Computed values

the study of doping limits (r2SCAN+rVV10, against HSE06's band edges) run on CsMg₄Sb₃ (#123) finished: p-type Fermi level limit above Ev = -0.14 eV, n-type Fermi-level pinning position below the conduction band edge = -0.38 eV
the study of doping limits (r2SCAN+rVV10, against HSE06's band edges) run on ScSbSi₂Se₆ (#146) finished: p-type Fermi level limit above Ev = 0.10 eV, n-type Fermi-level pinning position below the conduction band edge = 0.88 eV, lower of the two doping limits, each measured into the gap from its band edge = 0.10 eV
the study of doping limits (r2SCAN, against HSE06's band edges) run on Cs₂PdS (#63) finished: p-type Fermi level limit above Ev = -1.80 eV, n-type Fermi-level pinning position below the conduction band edge = 0.58 eV
the study of doping limits (r2SCAN, against HSE06's band edges) run on RbY₂CuS₄ (#63) finished: p-type Fermi level limit above Ev = -0.40 eV, n-type Fermi-level pinning position below the conduction band edge = 0.21 eV
the study of doping limits (r2SCAN, against HSE06's band edges) run on Cu3Mg2SbO6 (C2/m) finished: p-type Fermi level limit above Ev = -0.91 eV
the study of doping limits (r2SCAN, against HSE06's band edges) run on tetragonal strontium titanate (#140) finished: p-type Fermi level limit above Ev = 1.11 eV
the study of doping limits (r2SCAN, against HSE06's band edges) run on delafossite copper aluminum oxide (#166) finished: p-type Fermi level limit above Ev = -1.52 eV, n-type Fermi-level pinning position below the conduction band edge = 1.29 eV
the study of doping limits (r2SCAN+rVV10, against HSE06's band edges) run on Ge15Si8 (Pm-3n) finished: p-type Fermi level limit above Ev = -0.29 eV, n-type Fermi-level pinning position below the conduction band edge = -0.44 eV, higher of the two doping limits, each measured into the gap from its band edge = -0.29 eV
the study of doping limits (r2SCAN, against HSE06's band edges) run on actinium phosphide (#225) finished: p-type Fermi level limit above Ev = -0.19 eV, n-type Fermi-level pinning position below the conduction band edge = -2.40 eV
the study of doping limits (r2SCAN, against HSE06's band edges) run on B3 magnesium telluride finished: p-type Fermi level limit above Ev = 0.26 eV, n-type Fermi-level pinning position below the conduction band edge = -0.12 eV, higher of the two doping limits, each measured into the gap from its band edge = 0.26 eV
the study of doping limits (r2SCAN, against HSE06's band edges) run on La2HgTiO6 (P21/c) finished: p-type Fermi level limit above Ev = 1.47 eV, n-type Fermi-level pinning position below the conduction band edge = 1.92 eV
the study of doping limits (r2SCAN, against HSE06's band edges) run on SrAgScTeO6 (Pc) finished: p-type Fermi level limit above Ev = 2.14 eV